With HSE06, we obtain for an interstitial Mo atom in ordered PbZr₀.₅Ti₀.₅O₃ (space group R3m) (remark: a lower state may be missing; less sure for a partly filled d or f shell; the host's gap is unsure; this method missed its lab check) a transition level ε(+4/+3) measured from the VBM of 1.97 eV, a transition level ε(+4/+3) measured down from the CBM of 1.96 eV, a transition level ε(+3/+2) measured from the VBM of 2.53 eV, a transition level ε(+3/+2) measured down from the CBM of 1.40 eV, a transition level ε(+2/+1) measured from the VBM of 2.78 eV and a transition level ε(+2/+1) measured down from the CBM of 1.15 eV.

Calculations on the reaction GeCl2(g) + H* → GeHCl2* (insertion in a surface bond) at a surface Ge atom next to Si on H-terminated Si(001)-(2×1) (2.36 nm² cell) with HSE06-D3(BJ)//r2SCAN+rVV10 with a CCSD(T) cluster correction (remark: not checked against measurements) yield an energy barrier relative to the adsorbed reactants of 1.25 eV, an E(TS) − E(separated reactants) of 0.64 eV, a reverse activation barrier Ea,r of 1.83 eV and an overall kinetic barrier (largest E_later − E_earlier over all pairs of states) of 1.25 eV.